1. VPt₉Pd₂ (space group #123), Cr replacing vanadium (Cr_V), substitution level 1/4: DFT (r2SCAN) lattice parameter a 3.908 Å, unit-cell parameter c 11.79 Å